{"formula": "Na3BeH5", "sg": "I4/mcm", "xc": "r2SCAN", "density [g/cm³]": 1.40, "energy above competing phases [meV/atom]": 6, "cohesive energy [eV/atom]": 2.38}
{"formula": "lithium niobite (LiNbO₂)", "xc": "r2SCAN", "density [g/cm³]": 5.75, "energy above competing phases [meV/atom]": -117, "cohesive energy [eV/atom]": 6.02}
{"formula": "Cs₂HgSiTe₄", "sg": "#121", "xc": "r2SCAN+rVV10", "density [g/cm³]": 5.56, "energy above competing phases [meV/atom]": 6, "cohesive energy [eV/atom]": 2.82}
{"formula": "Sr₃B₂S₆", "sg": "#15", "xc": "r2SCAN+rVV10", "density [g/cm³]": 3.13, "energy above competing phases [meV/atom]": -10, "cohesive energy [eV/atom]": 4.98}